First-principles data

1. overlayer of Al2O3 on (001)-oriented In0.5Ga0.5As terminated by cations, As atom (bonded to 1 Si at 2.52 Å, 1 Ga at 2.59 Å and 2 In at 2.63 to 2.67 Å; bonded to the added Si; 1.9 Å into the In0.5Ga0.5As from the interface) at a Ga dangling bond (backed by two As and one O) with Si in place of the Ga (charge +1; spin moment 1 μB; 0.5 Å into the In0.5Ga0.5As from the interface) in a stack: HSE06 (remark: one small model of the interface; the alloy is an ordered stand-in; the defect has rebonded away from its first site) intrinsic-atomic-orbital (IAO) charge of As (ground state) -0.21 e